HSE06 ΔSCF on r2SCAN+rVV10 geometries run on monoclinic ZrO₂(1̄11) hydroxylated to 4.5 bridged OH groups/nm², C atom (bonded to H and 2 C) of intact adsorbed acetylacetone (enol), coverage 0.75 per nm² (remark: its lab check passed, but had no case like this; at best metastable, as a reacted form is lower; a bond of the surface opens) finished: C 1s binding energy (referenced to the vacuum level of the adsorbate-free surface, calibrated to one measured line) = 289.29 eV
r2SCAN + T-matrix and Boltzmann transport run on beta-Si₃N₄ (space group P6₃/m, #176), Sb_Si, charge +1, no free-carrier scattering, 1e20 defects/cm³ (remark: this method missed its lab check on dopants that give free carriers; the defect's scattering is probably a little low; this method makes the pure crystal's conductivity far too high) finished: mode-averaged phonon-defect scattering rate at 2 THz with only the interatomic force constants (IFCs) perturbed = 0.29 ns⁻¹, mode-averaged phonon-defect scattering rate at 3 THz with only the interatomic force constants (IFCs) perturbed = 4.3 ns⁻¹, mode-averaged phonon-defect scattering rate at 4 THz with only the interatomic force constants (IFCs) perturbed = 6.5 ns⁻¹, mode-averaged phonon-defect scattering rate at 6 THz with only the interatomic force constants (IFCs) perturbed = 48 ns⁻¹, mode-averaged phonon-defect scattering rate at 8 THz with only the interatomic force constants (IFCs) perturbed = 100 ns⁻¹, mode-averaged phonon-defect scattering rate at 12 THz with only the interatomic force constants (IFCs) perturbed = 93 ns⁻¹
scalar-relativistic r2SCAN run on isolated system of one neutral tantalum atom and one neutral platinum atom, lowest electronic state found, relative to the separate atoms (remark: not checked against measurements; lacks spin-orbit coupling, which matters here) finished: interaction energy at a separation of 1.1 Å = 174.8 eV, interaction energy at a separation of 1.2 Å = 106.1 eV, interaction energy at a separation of 1.3 Å = 63.73 eV, interaction energy at a separation of 1.4 Å = 37.36 eV, interaction energy at a separation of 1.5 Å = 20.62 eV, interaction energy at a separation of 1.6 Å = 10.10 eV
LAK on r2SCAN geometries run on SiGe:Bi (F-43m, N_Bi = 7.3×10²⁰ cm⁻³, 3.12% of Ge sites), ordered alloy, periodic array of neutral dopants, at the undoped r2SCAN lattice, no spin-orbit coupling (remark: not checked against measurements) finished: unfolded spectral weight at the Fermi level = 65 %, contribution of bismuth orbitals to the band on the Fermi surface (FS) = 9.2 %, projected weight of the undoped band on the atom to be replaced, at the Fermi surface = 1.7 %
ωB97M-V//ωB97X-D3(BJ) run on reaction MoCl₂(CO)⁺(g) → MoCl(CO)(g) + Cl⁺(g) (remark: not checked against measurements) finished: energy of dissociation at 0 K = 8.40 eV
ωB97X-D3(BJ) run on gaseous Si(CH2SiMe3)Cl3, name: trichloro(trimethylsilylmethyl)silane finished: centre-to-ligand Si–C distance = 1.825 Å, centre-to-ligand Si–Cl distance = 2.039 Å, smallest C-Si-Cl angle (at the central atom) = 111 degrees, largest C-Si-Cl angle (at the central atom) = 112 degrees, smallest Cl-Si-Cl angle (at the central atom) = 107 degrees, largest Cl-Si-Cl angle (at the central atom) = 108 degrees
CCSD(T)//ωB97X-D3(BJ) run on reaction PFBr(g) + e⁻ → PBr⁺(g) + F(g) + 2e⁻ (remark: not checked against measurements) finished: minimum energy thermochemically required for the reaction at 0 K = 13.69 eV
r2SCAN run on a-In–Ga–Zn–O with cation ratio In:Ga:Zn = 3:1:2, Zn atom (bonded to 4 O at 1.94 to 2.08 Å), defect-free, quenched sample 1 (remark: such values missed their lab check; a learned potential made the glass) finished: electric quadrupole interaction constant C_Q(⁶⁷Zn) = 17.3 MHz, EFG asymmetry parameter η = 0.87
RPBE + harmonic transition-state theory on rescaled r2SCAN geometries and vibrations run on cubic CoAl (space group Pm3̄m, #221), Sᵢ diffusion, under 1 bar each of H2S and H2, as if the solution stayed dilute and no compound formed (remark: not checked against measurements; run without spin, though r2SCAN would give the crystal moments; the small cell strains the interstitial, raising its energy; the small cell strains the saddle, raising its energy) finished: base-10 logarithm of the permeability in atoms per meter per second at 100 °C = -60.7, base-10 logarithm of the permeability in atoms per meter per second at 400 °C = -24.8, base-10 logarithm of the permeability in atoms per meter per second at 800 °C = -8.1
r2SCAN-D4//ωB97X-D3(BJ) run on gas-phase dissociation GaMeCl2 → GaCl2 + CH3 (remark: not checked against measurements) finished: ΔE_diss(0 K) = 2.96 eV
PBEsol ΔSCF on r2SCAN+rVV10 geometries run on pristine RuAl (110) facet, surface Ru atom (bonded to 6 Al and 4 Ru, and to O of the adsorbate; level with the adsorbate-free surface's top heavy atom; one of 4 alike) beside reacted O2 (split into 2 × O (on Al and Ru)), coverage 1.00 per nm² (remark: its lab check passed, but had no case like this; other products may be lower) finished: XPS chemical shift of Ru 3d5/2 from the substrate component = -0.07 eV
HSE06 run on magnesium- and titanium-codoped wurtzite Al₀.₆₇Sc₀.₃₃N, with 2.08% and 2.08% of cation sites occupied, respectively, stress-free, one quasi-random Al30Sc16TiMgN48 cell (remark: the same calculation in r2SCAN+rVV10 missed its lab check) finished: ion-clamped dielectric constant perpendicular to c = 4.80, ε∞ (E ∥ c) = 5.05
ωB97M-V//r2SCAN+rVV10 run on a-SiO₂ (4.1 OH/nm²), reaction [C4H9O3P]H* + HfCp2Me2 → [C4H9O3P]Hf(C5H5)2Me* + CH4 (HfCp2Me2 = bis(cyclopentadienyl)dimethylhafnium) at a full inhibitor layer of butylphosphonic acid (bound by BuPO3H2 + OH* → PC4H10O3* + H2O; 3.4 per nm²), 1.45 nm² cell (remark: not checked against measurements; one patch of a glass that a learned potential made; the slab has a lower form) finished: transition-state energy relative to the separated reactants = -0.17 eV, activation energy from the adsorbed state = 0.81 eV, ΔE_rxn (separated reactants → adsorbed products) = -2.27 eV, E(separated products) − E(separated reactants) = -2.30 eV
r2SCAN run on interstitial O₂ in a-InGaZnO₄ (cooling rate 3 K/ps), at a site beside a void where it rests at charge 0 as a triplet O2 molecule, with O bonded to no metal, and O bonded to no metal, Fermi level at the conduction band minimum, against O2 gas (remark: a learned potential made the glass; not checked against measurements, and a related check on crystals missed; without dispersion; one site in one model) finished: ΔEf (charge 0) = 0.51 eV, ΔEf (charge -1) = 0.16 eV, ΔEf (charge -2) = 0.25 eV
r2SCAN run on body-centered cubic Nb (remark: not checked against measurements) finished: squared free-carrier (Drude) plasma energy = 85.9 eV²
PBEsol run on Hf₀.₅Zr₀.₅O₂ (polar orthorhombic, No. 29) doped with In and Ta on 6.25% and 6.25% of the cation sites respectively, stress-free, one quasi-random Hf14Zr14In2Ta2O64 cell, uniform polarization reversal with oxygen crossing the cation planes, through Pbcm (remark: the same calculation in r2SCAN+rVV10 missed its lab check; real films switch at far lower fields) finished: intrinsic coercive field from the maximum slope of the switching path, forward = 16.3 MV/cm, backward intrinsic coercive field (maximum-slope estimate from the switching path) = 16.1 MV/cm